Simulation summary

Calculations on CuAlNBr (I212121) (-1.6% biaxial strain in the (001) plane) with DFT (PBEsol) yield a unit cell dimension a of 4.759 Å, a lattice parameter b of 4.815 Å, a c-axis lattice parameter of 11.12 Å, a crystallographic density Dx of 4.805 g cm⁻³, an average nearest-neighbour interatomic distance of 2.005 Å and a shortest center-to-vertex distance in the N coordination polyhedron of 1.820 Å.
Calculations on trigonal FeTe2 (iron ditelluride) (P-3m1, No. 164) with DFT (PBE) (remark: not the ground state) yield a net spin moment of 0.45 Bohr magnetons per atom.